{"formula": "4H-SiC", "case": "lanthanum on the carbon site, 4H, C(h) site, q = +3, La off-center, no phonon–carrier scattering, orientational average", "xc": "r2SCAN + T-matrix and Boltzmann transport", "remark": "this method missed its lab check on dopants that give free carriers; the defect's scattering is probably a little low", "lattice thermal conductivity (LTC) with 1 × 10^17 defects/cm^3 at room temperature [W/m-K]": 423, "lattice thermal conductivity at room temperature for a defect concentration of 1 × 10¹⁸ cm⁻³ [W/m-K]": 387, "phonon thermal conductivity at room temperature and a defect density of 1 × 10¹⁹ cm⁻³ [W/m-K]": 258, "lattice thermal conductivity κL (300 K, 1e20 defects/cm³) [W/m-K]": 100}